Task: estimate the r2SCAN+rVV10 result for BN2Sb (R3m).
Answer: near-Fermi-level density of states (DOS, window half-width ≈ 0.2 eV) 0.211 states/eV per atom and avg. Fermi velocity vF 5.218 10⁵ m/s

Task: estimate the PBE result for diamond cubic Sn.
Answer: near-Fermi-level density of states (DOS, window half-width ≈ 0.2 eV) 0.082 states/eV per atom

Q: What does AM05 give for BaYAs (I4/mmm) (-1% biaxial strain in the (110) plane)?
A: The near-Fermi-level density of states (DOS, window half-width ≈ 0.2 eV) is 0.966 states/eV per atom, the strain energy is 2.488 meV per atom and the direction-averaged in-plane stress σip (positive for tension) is -1.522 GPa.

Task: estimate the PBEsol result for AlMo3Nb3Pt (Pmm2) ([100] axis strained uniaxially by -3%).
Answer: near-Fermi-level density of states (DOS, window half-width ≈ 0.2 eV) 1.111 states/eV per atom, strain energy 17.97 meV per atom and applied uniaxial stress (σ > 0 for tension) -12.08 GPa

Q: What does LDA give for YbSnWO6 (P4mm) (at 6 GPa)?
A: The near-Fermi-level density of states (DOS, window half-width ≈ 0.2 eV) is 0.686 states/eV per atom.

Q: What does PBEsol give for InLi3 (Fm-3m)?
A: The near-Fermi-level density of states (DOS, window half-width ≈ 0.2 eV) is 0.397 states/eV per atom, the avg. Fermi velocity vF is 8.469 10⁵ m/s, the Hill shear modulus is 15.78 GPa, the E_Hill is 39.50 GPa, the C11 is 35.00 GPa and the C12 is 22.33 GPa.

Task: estimate the AM05 result for SnTe4W (P-6m2).
Answer: near-Fermi-level density of states (DOS, window half-width ≈ 0.2 eV) 0.386 states/eV per atom

Task: estimate the revPBE result for HfTiN2 (P4/mmm).
Answer: near-Fermi-level density of states (DOS, window half-width ≈ 0.2 eV) 0.395 states/eV per atom and avg. Fermi velocity vF 7.620 10⁵ m/s

Q: What does AM05 give for N3Sc2Y (I4/mmm)?
A: The near-Fermi-level density of states (DOS, window half-width ≈ 0.2 eV) is 0.027 states/eV per atom.

Q: What does WC give for Au7Pd (Cmmm) (-3% [100] uniaxial strain, lateral dimensions fixed)?
A: The near-Fermi-level density of states (DOS, window half-width ≈ 0.2 eV) is 0.304 states/eV per atom and the applied uniaxial stress (σ > 0 for tension) is -7.064 GPa.

Task: estimate the PBE result for CdPSr (P-6m2).
Answer: near-Fermi-level density of states (DOS, window half-width ≈ 0.2 eV) 0.592 states/eV per atom and avg. Fermi velocity vF 4.691 10⁵ m/s

Q: What does AM05+SOC give for B2 TaRu (Pm-3m)?
A: The near-Fermi-level density of states (DOS, window half-width ≈ 0.2 eV) is 1.547 states/eV per atom and the avg. Fermi velocity vF is 3.223 10⁵ m/s.

Q: What does PBE+D3 give for LiMg2 (P-3m1)?
A: The near-Fermi-level density of states (DOS, window half-width ≈ 0.2 eV) is 0.437 states/eV per atom.

Q: What does LDA give for In4PSb3 (P3m1) (biaxial ε∥ = +0.8%, (0001) plane)?
A: The near-Fermi-level density of states (DOS, window half-width ≈ 0.2 eV) is 0.062 states/eV per atom.

Task: estimate the r2SCAN result for CoGe3Pd2Ti3 (Amm2) ([001] axis strained uniaxially by -1%).
Answer: near-Fermi-level density of states (DOS, window half-width ≈ 0.2 eV) 0.705 states/eV per atom, strain energy 0.785 meV per atom and applied uniaxial stress (σ > 0 for tension) -1.642 GPa

Q: What does r2SCAN give for C2MoTa (P4/mmm)?
A: The near-Fermi-level density of states (DOS, window half-width ≈ 0.2 eV) is 0.451 states/eV per atom, the avg. Fermi velocity vF is 7.057 10⁵ m/s, the Hill shear modulus is 207.7 GPa, the E_Hill is 517.7 GPa, the C11 is 612.6 GPa and the C12 is 287.2 GPa.